First-principles data

Task: estimate the GGA-PBEsol result for B3N2P (I-4m2) ((100)-plane biaxial strain: -2%).
Answer: isotropic aggregate V_P 13.90 km/s, speed of sound (shear waves, polycrystal) 8.803 km/s and elastic Debye temperature θ_D 1483 K